{"compound": "sixfold-coordinated site on the α-AlF₃ (011̄2) surface", "system": "reaction Al* + 3 F* + 3 HI(g) → Al vacancy + AlI3(g) + 3 HF(g) at a top Al atom (originally bonded to 6 F), 1.92 nm² cell", "method": "ωB97M-V//r2SCAN+rVV10", "remark": "r2SCAN+rVV10 missed its lab check on which materials etch", "total reaction energy per atom removed [eV]": 6.49}
{"compound": "amorphous In-Ga mixed oxide with a molar In-to-Ga ratio of 1:5", "system": "Ga atom (neighbours O at 1.82, 1.85, 1.90 and 1.90 Å; nearest metal Ga at 3.11 Å; 2.47 Å from the defect) at interstitial H (charge +1; as a hydroxyl; nearest metals Ga at 2.3 Å, Ga at 2.5 Å, Ga at 2.6 Å, Ga at 3.0 Å and Ga at 3.2 Å)", "method": "r2SCAN", "remark": "such values missed their lab check; a learned potential made the glass", "⁷¹Ga C_Q [MHz]": -15.1, "quadrupolar asymmetry parameter η_Q": 0.84}
{"compound": "CH₃OH* on p-cymene-precovered Ru(0001) (0.6 cymene/nm²)", "system": "1.59 nm² cell, cymene: p-cymene", "method": "RPBE//rev-vdW-DF2", "remark": "the same calculation in rev-vdW-DF2 missed its lab check on clean surfaces; the clean surface's cell may differ in width", "ΔE_ads relative to the clean surface (positive = weaker adsorption) [eV]": 0.12}
{"compound": "Ru-Al compound Ru₂Al₃", "space_group": "I4/mmm", "system": "Os2Al3-type structure, in shear on (001) along [010], other stresses relaxed", "method": "r2SCAN", "stiffness of the softest long-wavelength acoustic mode at a shear strain of 17.5% [GPa]": 29.0}
{"compound": "amorphous In-Zn mixed oxide with a molar In-to-Zn ratio of 1:5", "system": "O atom (bonded to 4 Zn; 2.65 Å from the defect) at interstitial H (charge -1; as a hydroxyl; nearest metals Zn at 2.4 Å, Zn at 2.4 Å, Zn at 2.6 Å, Zn at 2.8 Å and In at 2.9 Å)", "method": "r2SCAN", "remark": "not checked against measurements; a learned potential made the glass; it may ionize in a larger cell; metals trap two of the electrons, and in HSE06 such forms are almost never as stable as charge +1; without the cell's charged background, about 0.2 eV higher per unit of positive charge; with the core hole its sign may differ", "O 1s binding energy shift in the initial-state approximation, relative to the O mean in the pristine film [eV]": 0.04, "ΔE_B(O 1s, initial state) with respect to the same site in the defect-free cell [eV]": 0.13}
{"compound": "gaseous SnO", "system": "name: tin monoxide", "method": "binary-encounter-Bethe (BEB) theory on G0W0 levels//ωB97X-D3(BJ)", "remark": "not checked against measurements", "Maxwellian EII rate coefficient at kT_e = 2 eV [m³/s]": 2.8e-16, "Maxwellian EII rate coefficient at kT_e = 3 eV [m³/s]": 2e-15, "Maxwellian EII rate coefficient at kT_e = 5 eV [m³/s]": 1.1e-14, "Maxwellian EII rate coefficient at kT_e = 10 eV [m³/s]": 5.1e-14}
{"compound": "Cu on the Si site at the (011) twin boundary in MnP-type NiSi", "system": "3.01 solute atoms per nm²", "method": "r2SCAN + Landauer transport", "remark": "this method missed its lab check on pure metals' clean boundaries; the solute hardly binds there; the solute's site lies off the boundary plane; may not be converged", "solute contribution to the specific grain boundary resistance [fΩ m²]": 0.58, "area-normalized resistance [fΩ m²]": 2.42, "mean reflection coefficient for electrons [%]": 57.6, "area-normalized Landauer conductance [×10¹⁵ S/m²]": 0.2387}
{"compound": "2H-aluminum nitride", "system": "B_Al–Nᵢ complex, charge +2, spin 1/2, about Cs symmetry, nucleus: Al with 4 N at 1.85 to 2.09 Å, 2.98 Å from the atom with the most spin, mean of 2 alike", "method": "DD-PBE0 on HSE06 geometries", "remark": "the isotropic part lacks core polarization", "²⁷Al isotropic hyperfine coupling constant [MHz]": 29.3, "²⁷Al anisotropic hyperfine constant b (A∥ = a + 2b) [MHz]": 4.31}
{"compound": "HfO₂ in the tetragonal P42/nmc structure with Y replacing 6.25% of the cations, charge-balanced by vacancies on 1.56% of the O sites", "system": "clamped to the polar phase's (111) plane at -3% biaxial strain, in its own lowest orientation, one quasi-random Hf30Y2O63 cell", "method": "r2SCAN+rVV10", "remark": "this method missed its lab check; the tetragonal cell is distorted, and is tetragonal only on average", "relative energy (polar Pca2_1 film = 0) [meV per formula unit]": -21.4}
{"compound": "clean GaSb(110)", "system": "reaction CCl4(g) → CCl3* + Cl* (dissociative adsorption; CCl3 goes to the Sb atom and Cl to the Ga atom) at two bonded surface atoms (bare Ga and bare Sb), 1.58 nm² cell", "method": "ωB97M-V//r2SCAN+rVV10", "remark": "not checked against measurements", "precursor-state adsorption energy before reaction (negative = bound) [eV]": -0.51, "ΔE_rxn from the separated reactants to the product [eV]": -2.22}
{"compound": "4-atom Sb cluster on the β-Si₃N₄(101̄0) surface with NH₂ and NH groups at 4.5 and 4.5 per nm², respectively", "system": "unreacted with the surface", "method": "rev-vdW-DF2", "remark": "the same calculation in r2SCAN+rVV10 missed its lab check", "E(heaped or upright) − E(flat-lying) [eV]": -1.07}
{"compound": "amorphous In-Ga mixed oxide with a molar In-to-Ga ratio of 1:1", "system": "O atom (bonded to 1 In and 2 Ga at 1.83 to 2.24 Å) (the higher in coupling of 2 such), defect-free, quenched sample 7", "method": "HSE06 on r2SCAN geometries", "remark": "such values missed their lab check; a learned potential made the glass", "¹⁷O NMR quadrupolar coupling parameter C_Q [MHz]": 5.58}
{"compound": "m-hafnium oxide", "system": "Ba_Hf–S_O complex, charge -2, on the O site with 3 Hf at 2.04 to 2.14 Å, atom: Ba with 6 O at 2.37 to 2.67 Å and 1 S at 2.87 Å, part of the defect", "method": "r2SCAN", "Ba Bader charge q (ground state) [e]": 1.53}
{"compound": "rocksalt lead selenide", "system": "Moᵢ, with the pure elements as reservoirs", "method": "rev-vdW-DF2 with HSE06 band edges", "remark": "a lower state may be missing; not checked against measurements", "defect formation energy at mid-gap [eV]": 3.14, "favored charge state for the Fermi level at the gap center [e]": 4}
{"compound": "rocksalt magnesium oxide", "system": "Au_Mg, net spin 2 μB at charge +1 and 1 μB at charge 0", "method": "HSE06", "remark": "the spin is unsure; such energies were too low in their lab check", "photon energy of vertical emission on electron capture at charge +1, if radiative [eV]": 2.78, "vertical optical ionization energy, electron to the conduction band, initial charge state 0 [eV]": 5.38, "vertical PL energy, valence band hole captured by the defect at q = 0 [eV]": 1.16, "optical ionization energy (vertical) for hole detrapping from charge +1 [eV]": 3.76}
{"compound": "cobalt disilicide (CoSi₂)", "space_group": "Fm3̄m", "system": "randomly placed Ir atoms on Co sites, 12.1 per 100 lattice sites, or 36% of the Co sites", "method": "PBEsol", "remark": "a cell changed shape, which a film might not allow", "shortest Ir–Ir distance [Å]": 3.10, "d_min(Ir–Co) [Å]": 3.21, "d_min(Ir–Si) [Å]": 2.38, "shortest Co–Co distance [Å]": 3.60, "d_min(Co–Si) [Å]": 2.20, "shortest Si–Si distance [Å]": 2.41}
{"compound": "ordered Hf₀.₅Zr₀.₅O₂", "space_group": "Pc", "system": "F_O–W_Hf complex, polar orthorhombic phase, Hf and Zr in alternate (001) planes, charge 0, spin 3/2, on the O site with 2 Hf and 1 Zr at a mean 2.11 Å, about C1 symmetry, nucleus: Zr with 7 O at 2.04 to 2.25 Å, 3.35 Å from the atom with the most spin", "method": "HSE06", "remark": "not checked against measurements", "quadrupolar coupling constant of ⁹¹Zr [MHz]": 15.7, "electric field gradient asymmetry parameter": 0.67}
{"compound": "interstitial O near the interface of amorphous HfO2 on amorphous In2O3", "system": "3.4 Å into the amorphous HfO2 from interface 2, bonded to 3 Hf + 1 O at charge 0, bonded to 3 Hf at charge -2, Fermi level at the VBM of amorphous In2O3, against O2 molecules", "method": "HISS", "remark": "one site in one model; not checked against measurements", "E^f (q = 0) [eV]": 1.06, "E^f (q = -1) [eV]": 4.23}
{"compound": "amorphous Al₂O₃ with a surface OH density of 7.2 nm⁻²", "system": "surface Al atom (bonded to 5 O, and to O of the adsorbate; 2.0 Å below the adsorbate-free surface's top heavy atom) beside intact adsorbed Ti(OiPr)4, coverage 0.45 per nm²", "method": "PBEsol ΔSCF on r2SCAN+rVV10 geometries", "remark": "its lab check passed, but had no case like this; one small patch, and a learned potential made the glass; the surface is metastable, as it has a lower form; a bond of the surface opens", "aluminum 2p3/2 core-electron binding energy shift (ΔCEBE) from the same level in the substrate [eV]": 0.57}
{"compound": "non-crystalline In–Ga–Zn oxide with [In]:[Ga]:[Zn] = 5:1:3", "system": "Zn atom (bonded to 5 O; to 4 O without the defect; 2.77 Å from the defect) at interstitial H (charge -1; as a hydroxyl; nearest metals Ga at 2.3 Å, Zn at 2.4 Å, In at 2.7 Å, Zn at 2.8 Å and In at 2.9 Å)", "method": "r2SCAN", "remark": "such values missed their lab check; a learned potential made the glass; it may ionize in a larger cell; metals trap two of the electrons, and in HSE06 such forms are almost never as stable as charge +1; includes a lasting rearrangement of the glass", "⁶⁷Zn quadrupolar coupling constant C_Q [MHz]": 27.7, "quadrupolar asymmetry parameter η_Q": 0.83}
{"compound": "formation of [WOF(OH)₃]⁻ from aqueous [WOF(OH)₂(H₂O)₂] with release of H₂O and H⁺", "method": "PBE0-D3(BJ)/SMD//B3LYP-D4 with no outer waters and a literature proton hydration energy", "remark": "the same calculation in ωB97M-V/SMD missed its lab check; the method's mean absolute error on like measurements is 4.1 log units", "pKa value at 25 °C": 1.1}
{"compound": "SiO₂ film on (11̄00)-oriented 4H-SiC", "system": "O atom (bonded to 1 C at 1.52 Å and 2 Si at 1.83 to 1.91 Å; 4.5 Å from the defect's centre; 1.0 Å into the amorphous SiO2 from the interface) at an O vacancy (charge +2; 0.3 Å into the amorphous SiO2 from the interface) in a stack", "method": "r2SCAN ΔSCF on HSE06 geometries", "remark": "atoms' shifts narrowly missed their lab check; one small model of the interface", "O 1s binding energy shift relative to the average inside the defect-free amorphous SiO₂ [eV]": 2.22}
{"compound": "silicon (100)-(2×1) with a single chlorine on each dimer atom", "system": "etch step F(g) → F (on its neighbour Si), with the surface's Si-Si (the named bond) parted (the first reaction of F• near the Si-Si dimer bond of (*Si)2(*SiCl)SiCl), 1.18 nm² cell", "method": "r2SCAN+rVV10", "remark": "this method missed its lab check on barriers; a barrierless path may exist; a lower path may exist; another bond may react more easily; its electronic state is in doubt; semilocal DFT tends to lower or remove radicals' barriers; the etchant has already bound at the start; the saddle may be that of another motion", "E_a from the initial state of the path [eV]": 0.31, "saddle-point energy relative to the separated reactants [eV]": -2.42, "overall activation energy, taken as the largest climb from any state to a later one [eV]": 0.31}
{"compound": "oxidation of the Si–C bond in low-k OSG (modeled as a Si(OSiH₃)₂(OH)-CH₃ cluster) by H₂SO₅ in water", "system": "3 further explicit waters, etchant at 1 mol/L, its parts already together, multistep oxidation", "method": "ωB97M-V/SMD//B3LYP-D4", "remark": "this method missed its lab check", "electronic energy of the reactant complex relative to the isolated reactants [kJ/mol]": -41.7, "E_el(TS1) − E_el(separated reactants) for Si–O bond formation with H transfer [kJ/mol]": 27.2, "electronic energy of the intermediate adduct with respect to the isolated reactants [kJ/mol]": 15.7, "electronic energy of the post-reaction complex with respect to the separated reactants [kJ/mol]": -388.2}
{"compound": "clean NiO(100) slab", "system": "reaction NiCl2(NH3)* + NH3(g) → NiCl2(NH3)2* at a top Ni atom (originally bonded to 5 O), 1.38 nm² cell", "method": "r2SCAN+rVV10", "remark": "not checked against measurements", "ΔE_rxn for the ligand-uptake step [eV]": -0.78}
{"compound": "amorphous In-Ga mixed oxide with a molar In-to-Ga ratio of 2:1", "system": "O atom (bonded to 2 In and 1 Ga; 3.16 Å from the defect) at an O vacancy (charge +2; the missing O was bonded to 1 In and 2 Ga; nearest metals Ga at 2.6 Å, In at 2.7 Å, In at 2.9 Å, Ga at 2.9 Å and Ga at 3.5 Å)", "method": "r2SCAN", "remark": "not checked against measurements; a learned potential made the glass; includes a lasting rearrangement of the glass; without the cell's charged background, about 0.2 eV higher per unit of positive charge; with the core hole its sign may differ", "O 1s binding energy shift in the initial-state approximation, relative to the O mean in the pristine film [eV]": -0.23, "ΔE_B(O 1s, initial state) with respect to the same site in the defect-free cell [eV]": -0.24}
{"compound": "HfO₂ in the polar orthorhombic Pca2_1 structure with Mg replacing 3.12% of the cations and O vacancies on 1.56% (compensating) and 3.12% (uncompensated) of the O sites", "system": "stress-free, one quasi-random Hf31MgO61 cell", "method": "r2SCAN", "remark": "not checked against measurements", "cell length a [Å]": 5.237, "unit-cell parameter b [Å]": 5.023, "unit-cell parameter c [Å]": 5.055}
{"compound": "clean (2×2)-reconstructed InAs(111)B surface", "system": "reaction Zn(CH3)2(g) → ZnCH3* + CH3* (dissociative adsorption) at two atoms of one trimer (bare As and bare As), 1.92 nm² cell", "method": "HSE06-D3(BJ)//r2SCAN+rVV10", "remark": "not checked against measurements; other bonds change too", "ΔE_rxn from the separated reactants to the product [eV]": -0.43}
{"compound": "aqueous cleavage of the Si-N bond of SiCl(OH)2-NHSiH3 (a cluster model of nitride with leftover Cl) by F⁻ with NH4⁺", "system": "3 further explicit waters, etchant at 1 mol/L, its parts already together, associative path", "method": "r2SCAN-D4/SMD//B3LYP-D4", "remark": "this method missed its lab check; the change with temperature is unreliable; ωB97M-V's Si-N barriers are far below those from measured etch rates", "base-10 logarithm of the per-bond Eyring rate in s⁻¹ at 80 °C and a pre-associated etchant concentration of 1 mol L⁻¹": 5.4}
{"compound": "amorphous Ga-Zn mixed oxide with a molar Ga-to-Zn ratio of 1:2", "system": "O atom (bonded to 1 Ga and 3 Zn; 2.99 Å from the defect) at an O vacancy holding two H (charge +2; as one H on metal and a hydroxyl; the missing O was bonded to 1 Ga and 3 Zn; nearest metals Zn at 1.7 Å, Zn at 2.0 Å, Zn at 2.9 Å, Ga at 3.0 Å and Zn at 3.1 Å)", "method": "LAK on r2SCAN geometries", "remark": "such values missed their lab check; a learned potential made the glass; includes a lasting rearrangement of the glass; the sign means little, as η is near 1", "¹⁷O NMR quadrupolar coupling parameter C_Q [MHz]": 3.33}
{"compound": "BP (F-43m) with Ge on 6.25% of the P sites (2.7×10²¹ cm⁻³)", "system": "periodic array of neutral dopants, at the undoped r2SCAN lattice, no spin-orbit coupling", "method": "LAK on r2SCAN geometries", "remark": "not checked against measurements", "rigid-band Fermi energy measured downward from the valence band edge of the dopant-free host at matched hole density [eV]": 0.556, "N(E_F) of the undoped host with rigid bands at the same hole concentration [per eV per cm³]": 7.8e+21}
{"compound": "iridium oxide (IrO₂)", "space_group": "P4₂/mnm", "system": "S trapped at a vacancy of Ir, S next to 3 O, including the vacancy's formation, S taken from H2S with release of H2, removed Ir referred to the pure element", "method": "PBEsol on rescaled r2SCAN geometries", "remark": "not checked against measurements", "E_sol (no ZPE) [eV]": 2.62, "ZPE-corrected solution energy (ZPE from r2SCAN) [eV]": 2.56}